Calculated properties

monoclinic lithium hydrogen selenide (Cc) by HSE06+BSE → n(589 nm) with excitonic effects 2.083
tetragonal CaCuTeF (P4/nmm), biaxially strained by +1.5% in the (001) plane by vdW-DF3-opt2 → strain energy 2.016 meV/atom, mean in-plane stress σ∥ (positive = tensile) 1.305 GPa